First-principles data

| formula | space group | system | functional | remark | result | lab value |
|---|---|---|---|---|---|---|
| AlH6La | R-3m | (0001)-plane biaxial strain: +0.5% | DFT (PBEsol) | - | energy relative to the unstrained cell 0.174 meV/atom; mean in-plane stress, positive in tension 0.837 GPa | - |
| AuO2Sc | R-3m | at a pressure of 10 GPa | PBE0 | - | computed smallest direct gap 3.094 eV | - |
| C2SiTi3 | P6_3/mmc | (11-20)-plane biaxial strain: +1.5% | PET-MAD-S 1.6 (machine-learned potential) | - | energy relative to the unstrained cell 6.067 meV/atom; mean in-plane stress, positive in tension 5.278 GPa | - |
| Ba3Hf3Al2C2 | P-4m2 | - | SevenNet-l3i5 (machine-learned potential) | doubtful: it relaxed to a cell whose proportions differ from the given one's by over 8%; without LO-TO splitting | top optical phonon 571 cm-1 | - |
| spinel FeNi2S4 | - | - | MACE-MPA-0 (machine-learned potential) | - | energy of formation -0.38 eV/atom | - |
| elpasolite (AlF6K2Na) | - | (111)-plane biaxial strain: -2.25% | DFT (PBEsol) | - | lowest optical phonon at the zone centre (negative if imaginary) 31.69 cm⁻¹; mean electronic relative permittivity 2.042; long-wavelength refractive index (mean over directions) 1.429; birefringence (extraordinary less ordinary index) 0.000 | unstrained AlF6K2Na (elpasolite, Fm-3m): refractive index 1.376 (at 589 nm) |
| As3In4N | R3m | - | DFT (PBE) | - | density of states within about 0.2 eV of the Fermi level 0.110 states/eV per atom | - |
| BaSrHfSnO6 | F-43m | +1.5% uniaxial strain along [110] | DFT (PBE) | - | volume 14.4 Å³/atom | - |
| GaO3Sc | Pnma | +1.5% uniaxial strain parallel to [001] | LDA (VWN) | - | computed smallest direct gap 3.893 eV | - |
| La2ScAlO6 | P4/mmm | - | DFT (PBEsol) | - | hole mass (harmonic mean over directions) 0.749 m_e; elastic constant C11 357.4 GPa; elastic constant C12 97.96 GPa; elastic constant C13 100.7 GPa; elastic constant C33 367.8 GPa | - |
| In2GaAs3 | I-4m2 | -2.4% biaxial strain in the (001) plane, other dimensions held | r2SCAN+rVV10 | - | computed band gap 0.20 eV | - |
| Si2TiW | Pmm2 | - | DFT-LDA | without LO-TO splitting | top optical phonon 441 cm-1 | - |
| Be5Sc | P6/mmm | -1.5% biaxial strain in the (0001) plane | TPSS | - | density of states within about 0.2 eV of the Fermi level 0.279 states/eV per atom | - |
| Au2CuMn3Sn2 | Amm2 | - | vdW-DF-C09 | - | density of states within about 0.2 eV of the Fermi level 0.684 states/eV per atom; spin polarisation near the Fermi level -20.34 %; largest spin moment on one atom 3.149 μB | - |
| MgO2Zn | Cm | -2.4% uniaxial strain parallel to [010] | DFT (PBEsol) | - | volume 11.8 Å³/atom | - |
| Hf3O8Sn | P-4m2 | - | DFT (PBE) | - | energy of formation -2.92 eV/atom | - |